{"compound": "Cu5Nb", "space_group": "No. 216", "method": "r²SCAN", "density of states within about 0.2 eV of the Fermi level [states/eV per atom]": 0.477, "Drude plasma energy (mean over directions) [eV]": 2.133, "resistivity times mean free path, ρλ (mean over directions) [10⁻¹⁶ Ω m²]": 26.63}
{"compound": "GaNi2Mg", "space_group": "No. 123", "method": "WC", "density of states within about 0.2 eV of the Fermi level [states/eV per atom]": 0.558, "mean Fermi velocity [10⁵ m/s]": 4.908}
{"compound": "W2HfC2", "space_group": "No. 71", "method": "HSE06", "density of states within about 0.2 eV of the Fermi level [states/eV per atom]": 0.426}
{"compound": "MoRuTi2C4", "space_group": "No. 10", "method": "r²SCAN", "density of states within about 0.2 eV of the Fermi level [states/eV per atom]": 0.301}